Simulation summary

According to DFT-PBEsol, beta-CSi (+2% uniaxial strain parallel to [001]) has a Hill-averaged shear modulus G$_{H}$ of 184.7 GPa, a Young's modulus E in the Hill approximation of 430.1 GPa, an E$_{strain}$ of 4.080 meV atom⁻¹, an axial stress under uniaxial loading (tensile positive) of 6.579 GPa and a polycrystalline Poisson's ratio ν (Hill average) of 0.164. When unstrained CSi (3C (β), F-43m) is measured, the Poisson's ratio is 0.14. When unstrained CSi (β, F-43m) is measured, the shear modulus is 168 GPa (single crystal, unrelaxed, resolved on {111}<110> slip system, from measured elastic constants) and the Young's modulus is 410 GPa (whisker).
According to DFT-r2SCAN, trigonal Be$_{2}$P$_{2}$Pb [P-3m1] has a DOS near E$_{F}$ (about ±0.2 eV) of 0.135 states/eV per atom.
According to PET-OMAD-S (machine-learned potential), rhombohedral AlInN$_{2}$ [R3m] (+0.8% (0001) biaxial strain) has an E$_{strain}$ of 1.640 meV atom⁻¹ and a mean in-plane stress σ$_{∥}$ (positive = tensile) of 2.501 GPa.
At the DFT-PBEsol level, hcp Re [P63/mmc] shows a DOS near E$_{F}$ (about ±0.2 eV) of 0.780 states/eV per atom and an average v$_{F}$ of 5.165 10⁵ m/s.
At the DFT-PBEsol level, K4SeS [P4/mmm] shows an incompressibility of 19 GPa.
According to DFT-r2SCAN, rock-salt HfC [Fm-3m] has a formation energy from the elements of -1.1 eV/atom. When it is measured, the formation enthalpy is -230.3 kJ/mol (B1, 298 K).
According to PET-OMAD-S (machine-learned potential), tetragonal IrRu [P4/mmm] has a cell volume per atom of 14 Å^3/atom.
According to DFT-PBE, trigonal C$_{2}$SiTi [P3m1] has a cell volume per atom of 12 Å^3/atom.